Computed values

Q: What does PBE0 give for ordered Mg₀.₅Zn₀.₅GaAlO₄ in No. 44 (-0.5% equibiaxial strain in (001))?
A: The calculated minimum vertical band gap is 6.201 eV and the median optical transition energy is 14.20 eV.

Task: estimate the rev-vdW-DF2 result for ordered In₀.₁₂₅Ga₀.₈₇₅Se₀.₈₇₅S₀.₁₂₅ in No. 156 (biaxially strained by +3% in the (0001) plane, cell otherwise fixed).
Answer: calculated electronic band gap 0.19 eV

Q: What does AM05 give for YZnIn in No. 194?
A: The density of states within about 0.2 eV of the Fermi energy is 0.574 states/eV per atom.

Task: estimate the PET-OMAD-S (machine-learned potential) result for InBN₂ in No. 160 (remark: doubtful: the cell is unstable against strain in DFT).
Answer: C11 83.43 GPa, C12 268.1 GPa, C13 110.5 GPa, C33 529.8 GPa and C44 69.13 GPa